Within r2SCAN, Zn5GaAl6 in P2/m is found to have a volume of 15.5 Å³/atom. Ca5LaTe6 in C2/m was studied in r²SCAN+rVV10, where its volume equals 32.1 Å³/atom. ZrSeS in P63mc was studied in r²SCAN+rVV10, where its volume equals 24.5 Å³/atom. Cu2AuGaS4 in I-42m was studied in r2SCAN, where its volume equals 19.1 Å³/atom. CaBi in P63/mmc was studied in r²SCAN+rVV10, where its volume equals 34.2 Å³/atom. MoOF in C2/m was studied in r²SCAN+U+rVV10, where its volume equals 12.7 Å³/atom. Within r2SCAN, Ba2PdPt3As4 in P-4m2 is found to have a volume of 21.1 Å³/atom. Within r²SCAN+rVV10, Ba8P5At in I-4 is found to have a volume of 34.6 Å³/atom.